Computed values

## alpha-Al2O3 in R-3c, Rh on Al's site, charge +2, spin 1, about C1 symmetry, nucleus: Rh with 6 O at 1.84 to 1.98 Å, part of the defect and with the most spin
DD-PBE0 on HSE06 geometries results
remark: transition-metal guests' couplings missed their lab check; the orbital term is left out, and may be large
isotropic ¹⁰³Rh hyperfine coupling a: 42.3 MHz
axial ¹⁰³Rh hyperfine coupling b (A∥ = a + 2b): -11.3 MHz

## 4H-SiC, rhodium at the silicon position, 4H polytype, charge -2, spin 3/2, on the hexagonal site of Si, about C3v symmetry, nucleus: Rh with 4 C at 2.07 to 2.09 Å, part of the defect and with the most spin
PBEsol on HSE06 geometries results
remark: transition-metal guests' couplings missed their lab check; the orbital term is left out, and may be large
isotropic ¹⁰³Rh hyperfine coupling a: 8.29 MHz
axial ¹⁰³Rh hyperfine coupling b (A∥ = a + 2b): 0.29 MHz